According to HSE, zinc indium tin nitride (ZnIn2SnN4) (Pc) has a calculated band gap of 1.01 eV. At the r²SCAN level, a (100) slab of rhodium germanide (Rh5Ge3) (Pbam) shows a workfunction of 4.51 eV. According to r²SCAN, hafnium silver nitride (Hf2Ag2N) (R-3m) has a magnetic moment per atom of 0.00 μB/atom. At the a fit to the RPA's screening (on r²SCAN's bands) level, chalcopyrite GaAs0.5P0.5 shows a screening wavenumber of 1.22 Å⁻¹.